Computed values

We ran PET-OMAD-S+D3(BJ) (machine-learned potential) on Ga2TeS in C2/m and found that its B$_{0}$ is 36 GPa.

When Sc$_{2}$AsPO$_{6}$ in R3m, No. 160 is calculated with HSE06 hybrid DFT, the B$_{0}$ is 95 GPa.